DFT results

## GeBi2Te4 in R-3m
rVV10 results
directional harmonic mean hole mass ⟨1/mh*⟩⁻¹: 0.106 m_0

## delafossite CuO2Y in R-3m, no. 166, (0001) plane strained biaxially by +2%
OFR2 results
average electron effective mass: 0.69 m_0

## rhombohedral Pd4CoCu3O8 (palladium cobalt copper oxide) in R-3m, no. 166
HSE06 results
largest single-site spin moment (m_max): 0.956 μB

## cubic intermetallic NiCo2 in Fd-3m, no. 227, in the RhCo2 lattice
MACE-MPA-0 (machine-learned potential) results
Hill shear modulus: 64.81 GPa
modulus of elasticity (Hill average): 169.4 GPa
elastic tensor component C11: 212.6 GPa
elastic tensor component C12: 113.5 GPa
elastic tensor component C44: 77.55 GPa
VRH Poisson's ratio: 0.307